DFT results

Q: What does DFT-PBEsol give for Sb substituting for N (site 1 of 3) in Ta2Nb4CN5 [P-6m2] (1 in 20)?
A: The density of electronic states g(E) within roughly 0.4 eV on either side of the Fermi level is 0.303 states/eV per atom.